First-principles data

Q: What does PBEsol give for the (0 1 0) intermetallic TiTaMo2 surface (Imm2, No. 44) (film 8.9 angstroms in thickness)?
A: The DOS within ~0.2 eV of EF is 1.040 states/eV per atom.

Q: What does PBEsol give for the (1 1 0) CsCl-type AgY surface (film 7.6 angstroms in thickness)?
A: The DOS within ~0.2 eV of EF is 0.974 states/eV per atom.